With r²SCAN ΔSCF on r²SCAN+rVV10 geometries, we obtain for a surface Ir atom (bonded to 9 Ir, and to O of the adsorbate; level with the adsorbate-free surface's top heavy atom) beside intact adsorbed MeOH on Ir(111) (clean surface) (adsorbate coverage of 0.98 per nm²) a core-level Ir 4f7/2 binding energy (from the Fermi level, calibrated to one measured line) of 60.66 eV, a core-level Ir 4f7/2 binding-energy shift (relative to the substrate's own line) of -0.15 eV, an initial-state part of the Ir 4f7/2 shift (relative to the substrate's own line) of -0.16 eV and a final-state (screening) part of the Ir 4f7/2 shift (relative to the substrate's own line) of 0.01 eV.